Task: estimate the LDA result for polar orthorhombic (Pca21) HfO2 with uncompensated vacancies on 1.56% of the O sites (clamped to the polar phase's (001) plane at +2% biaxial strain, in its own lowest orientation, Hf32O63 cell) (remark: not checked against measurements).
Answer: relative energy (polar Pca2_1 film = 0) -8.9 meV per formula unit

Task: estimate the transition-state theory on r²SCAN+rVV10 result for the reaction [C2H2N3]* + Mo(CO)6 → [C2H2N3]Mo(CO)5* + CO at a full inhibitor layer of 1,2,4-triazole (bound by triazole + NH2* → C2H2N3* + NH3; 3.4 per nm²), less one molecule per cell, on a-Si<sub>3</sub>N<sub>4</sub> slab terminated by NH<sub>2</sub> (4.3 nm⁻²) and NH (4.3 nm⁻²) (cell footprint 1.16 nm², gas pressure set to 10 Pa) (remark: not checked against measurements; its edge-sharing tetrahedra may be unusually reactive; one patch of a glass that a learned potential made; the slab has a lower form; with estimated vibrations).
Answer: base-10 logarithm of the product desorption rate constant in s⁻¹ at 250 °C 12.6 and log10 of the reactive sticking coefficient at 250 °C -10.3

Q: What does r²SCAN-D4//ωB97X-D3(BJ) give for IrBr(g) + e⁻ → Ir⁻(g) + Br(g) (remark: not checked against measurements)?
A: The minimum energy thermochemically required for the reaction at 0 K is 1.65 eV.

Task: estimate the PBE0-D3(BJ)//ωB97X-D3(BJ) result for the gas-phase dissociative electron attachment e⁻ + MeNHNH2 → NH2NHCH2 + H⁻ (parent molecule: methylhydrazine) (remark: not checked against measurements).
Answer: minimum energy thermochemically required for the reaction at 0 K 3.16 eV

Task: estimate the HISS + transition-state theory with a kT/h prefactor result for a threefold-coordinated Ga with a dangling bond, bonded to two As and one O, near the interface of Al<sub>2</sub>O<sub>3</sub> on the cation-terminated In<sub>0.5</sub>Ga<sub>0.5</sub>As(001) surface (0.5 Å into the In0.5Ga0.5As from interface 2, the lower cation-terminated (001) face of In0.5Ga0.5As against Al2O3, total charge 0, reaction: Ga-H → bare Ga + H in a nearby bond) (remark: one path at one site in one model; the bonds that change differ from those named; the products have a lower arrangement; not checked against measurements).
Answer: log10 of the ZPE-corrected reverse rate constant in s⁻¹ at 125 °C 8.6 and log10 of the ZPE-corrected reverse rate constant in s⁻¹ at 400 °C 10.6

Task: estimate the RPBE//r²SCAN+rVV10 result for the reaction O-H* + O-Hf(NEtMe)3* → (O)2Hf(NEtMe)2* + HNEtMe (later ligand exchange; following O-H* + Hf(NEtMe)4 → O-Hf(NEtMe)3* + HNEtMe; the grafted Hf is bonded to two O of the surface) on amorphous InGaZnO<sub>4</sub> with a surface OH concentration of 6.9 per nm² (surface supercell of 1.16 nm²) (remark: not checked against measurements; may be largely strain; one patch of a glass that a learned potential made).
Answer: reaction energy with products still adsorbed 0.77 eV

Task: estimate the one-shot HSE06 on r²SCAN+rVV10 orbitals and geometries result for a free-standing (101) film of 6 cation layers cut from rutile (P42/mnm) SnO2 (at +2% biaxial strain, bare) (remark: not checked against measurements; a one-shot gap may be too wide; the k-mesh can miss a band edge).
Answer: electron affinity E<sub>vac</sub> − E<sub>C</sub> (bulk E<sub>C</sub>, avg. of both faces) 5.90 eV

Task: estimate the HSE06 result for a Ga vacancy near the interface of Al2O3 on GaN(0001) (0.8 Å into the GaN from interface 1 (Ga-face (0001) GaN against Al<sub>2</sub>O<sub>3</sub>), site bonded to 3 N + 1 O) (remark: one site in one model; includes a wider rearrangement of the stack; not converged with the cell's size; this method missed its lab check).
Answer: -2/-3 CTL relative to the GaN VBM 2.18 eV, energy from the -2/-3 defect transition level up to the GaN CBM 1.03 eV, defect level (-2/-3) above E<sub>V</sub> of a-Al<sub>2</sub>O<sub>3</sub> 2.60 eV and (-2/-3) charge transition level below the CBM of amorphous Al<sub>2</sub>O<sub>3</sub> 2.84 eV

Task: estimate the optB88-vdW//rev-vdW-DF2 result for adsorbed I atom on NiAl(110) with mixed Al–Ni termination (remark: the same calculation in rev-vdW-DF2 missed its lab check on binding energies).
Answer: ΔG<sub>ads</sub> (harmonic approximation, 200 °C, 10 Pa) -1.69 eV, ΔG<sub>ads</sub> (harmonic approximation, 300 °C, 10 Pa) -1.49 eV and ΔG<sub>ads</sub> (harmonic approximation, 400 °C, 10 Pa) -1.29 eV

Task: estimate the ωB97M-V/SMD//B3LYP-D4 result for the Si-O bond-breaking step in wet etching of Zr silicate by aqueous HF plus H<sub>3</sub>O⁺ (cluster model Si(OH)<sub>3</sub>-OZr(OH)<sub>3</sub>) (3 extra explicit H2O, [preassociated etchant] = 1 M, associative mechanism) (remark: this method missed its lab check; includes the metal's uptake of water; the metal may hold too few waters; forms with a further bridge, which can be much lower, were left out).
Answer: electronic energy ΔE of the product complex referenced to the free reactants -159.8 kJ/mol

Task: estimate the r²SCAN-D4//ωB97X-D3(BJ) result for the gas-phase dissociation SiMe2Ph → SiMe2 + Ph (remark: not checked against measurements).
Answer: bond dissociation energy (BDE) at 0 K 3.29 eV

Q: What does HSE06-D3(BJ)//r²SCAN+rVV10 give for the reaction O-Hf(NEtMe)3* + AcOH → O-Hf(NEtMe)2(OAc)* + HNEtMe (co-reactant's ligand exchange; following O-H* + Hf(NEtMe)4 → O-Hf(NEtMe)3* + HNEtMe; the grafted Hf is bonded to one O and one OH of the surface) on α-cristobalite SiO<sub>2</sub>(101) with 4.9 single Si-OH groups per nm² (surface supercell of 1.63 nm²) (remark: r2SCAN+rVV10 missed its lab check on barriers; a higher saddle may lie on the way; the saddle may be that of another motion)?
A: The ΔE‡ (from the adsorbed state) is 0.73 eV and the ΔE‡ measured from the infinitely separated reactants is -0.14 eV.

Q: What does ωB97X-D3(BJ) give for the abstraction IrCl3(g) + H(g) → IrCl2(g) + HCl(g)?
A: The r(Ir–Cl) of the reacting bond in the first reactant is 2.18 Å, the Ir–Cl Mayer bond order in the first reactant (reacting bond) is 1.14 and the Ir Hirshfeld charge (first reactant) is 0.28 e.

Task: estimate the GGA-PBEsol result for randomly distributed substitutional H on N sites in ditantalum nitride (Ta<sub>2</sub>N) (space group P-3m1) (defect-to-lattice-site ratio 6.1:100, corresponding to 18% of the nitrogen positions).
Answer: minimum interatomic distance r<sub>min</sub> for H-H pairs 2.96 Å, minimum interatomic distance r<sub>min</sub> for H-N pairs 2.98 Å, minimum interatomic distance r<sub>min</sub> for H-Ta pairs 2.12 Å, minimum interatomic distance r<sub>min</sub> for N-N pairs 3.01 Å, minimum interatomic distance r<sub>min</sub> for N-Ta pairs 2.13 Å and minimum interatomic distance r<sub>min</sub> for Ta-Ta pairs 2.91 Å

Q: What does HSE06-D3(BJ)//r²SCAN+rVV10 give for the reaction Hf(CH3)2* + F* + Al(CH3)3(g) → Hf(CH3)3* + AlF(CH3)2(g) at a top Hf atom (originally bonded to 6 F) on HfF4(100) (1.52 nm² cell) (remark: not checked against measurements)?
A: The ΔE of ligand uptake is 0.94 eV.

Task: estimate the ωB97X-D3(BJ) result for gas-phase ligand exchange between Ti(CH<sub>3</sub>)Cl<sub>3</sub> and AlH<sub>3</sub> to form TiH(CH<sub>3</sub>)Cl<sub>2</sub> and AlH<sub>2</sub>Cl.
Answer: molar reaction entropy Δ<sub>r</sub>S at T = 298 K and p = 1 bar 31.2 J/(mol K) and zero-point vibrational energy contribution to the heat of reaction 0.1 kJ/mol